Calculated properties

Ni(dmap)2 adsorbed on Ni/Si-terminated NiSi(010) (axes b < a < c), dmap: 1-dimethylamino-2-propoxide
functional: optB88-vdW//rev-vdW-DF2
remark: the same calculation in rev-vdW-DF2 missed its lab check; some starts fell apart, so it may be short-lived
adsorption energy E<sub>ads</sub> (negative = bound): -3.82 eV
formation energy relative to Ni(s), CH<sub>4</sub>(g), H<sub>2</sub>O(g), NH<sub>3</sub>(g) and H<sub>2</sub>(g): 5.74 eV

Al(C2H5)3 adsorbed on Al-terminated NiAl(100)
functional: r2SCAN+rVV10//rev-vdW-DF2
remark: the same calculation in rev-vdW-DF2 missed its lab check; some starts fell apart, so it may be short-lived
adsorption energy E<sub>ads</sub> (negative = bound): -1.70 eV
formation energy (reference species: Al(s), CH<sub>4</sub>(g), H<sub>2</sub>(g)): 3.18 eV

GaMe3 adsorbed on Si(111), with one OH on each top Si atom, molecularly adsorbed at 0.87 per nm²
functional: r2SCAN+rVV10
remark: not checked against measurements; an idealized termination
adsorption energy (negative if bound): -0.77 eV

Al(CH3CH(CH2)CH3)2(iPr-amd) adsorbed on Al/Cu-terminated θ-CuAl2(101), iPr-amd: N,N'-diisopropylacetamidinate
functional: r2SCAN+rVV10//rev-vdW-DF2
remark: the same calculation in rev-vdW-DF2 missed its lab check
adsorption energy E<sub>ads</sub> (negative = bound): -1.27 eV
ΔE<sub>form</sub> (ref. Al(s), CH<sub>4</sub>(g), NH<sub>3</sub>(g), H<sub>2</sub>(g)): 10.74 eV

Hf(NMe2)4 adsorbed on bare monoclinic ZrO2(001), molecularly adsorbed at 0.93 per nm²
functional: rev-vdW-DF2//r2SCAN+rVV10
remark: not checked against measurements; partly dissociated, with a bond stretched by over 18%; the clean slab may have lower forms
adsorption energy (negative if bound): -4.03 eV

SiHMe3 adsorbed on bare rutile SnO2(110), molecularly adsorbed at 0.78 per nm²
functional: rev-vdW-DF2//r2SCAN+rVV10
remark: not checked against measurements; depends on the slab's thickness; at best metastable, as a reacted form is lower in r2SCAN+rVV10
adsorption energy (negative if bound): -1.10 eV

acetylacetone (enol) adsorbed on chlorinated α-Al2O3(0001), with 5.1 terminal Cl and 5.1 bridging OH per nm², molecularly adsorbed at 0.73 per nm²
functional: RPBE-D3//r2SCAN+rVV10
remark: not checked against measurements
adsorption energy (negative if bound): -0.75 eV

I adatom on Ir(111) already carrying 2.9 CH<sub>2</sub>CHCH<sub>2</sub> species/nm², surface cell area 1.03 nm²
functional: r2SCAN+rVV10//rev-vdW-DF2
remark: the same calculation in rev-vdW-DF2 missed its lab check on clean surfaces
adsorption energy E<sub>ads</sub> (negative = bound): -3.13 eV
change in adsorbate binding energy from the clean surface (positive = weakened, negative = strengthened): 0.22 eV